DFT results

Formula	Space group	Theory	Energy of mixing from BiSb3Se2Te4 and BiSc3Se2Te4 in the P1 structure [meV/atom]
BiSc₂SbSe₂Te₄	Pm	DFT (PBE)	18.16